Computed values

Compound, Symmetry, Case, Method, Remark, Total spin moment ms of the cell [μ_B], Maximum site-projected spin moment [μ_B]
CsNaTlBi, "R3m, rhombohedral", "substitutional tin impurity at the bismuth site (Sn_Bi), on 1 of 8 sublattice sites", SCAN+rVV10, "doubtful: the moment doesn't fit the electron count, so bands are partly filled on this k-mesh", 0.781, 0.133
wurtzite BeO, P63mc, "Ni substituting for Be, 1 in 36", DFT (r2SCAN), -, 2, 1.555
K2AlH5, P4/mmm, "neutral Cu interstitial, 32-atom cell", PBEsol+D3(BJ), "doubtful: the moment doesn't fit the electron count, so bands are partly filled on this k-mesh", 0.866, 0.109
Cr3AgO8, "P-1, triclinic", "substitutional manganese impurity at the chromium site (Mn_Cr) (6-fold site), on 1 of 9 sublattice sites", DFT (r2SCAN), -, 10, 3.338